Crystal	Symmetry	Method	Result
C17H14N4OS	P-1	r2SCAN+rVV10	effective electron mass at 20° to the ab-plane normal 2.0 m_0; effective mass of electrons at an angle of 18° to [110] 3.7 m_0; effective mass of electrons at an angle of 17° to [1−11] 45 m_0
BaCoF5	C2/m	r2SCAN+U	atomic volume 13.8 Å³/atom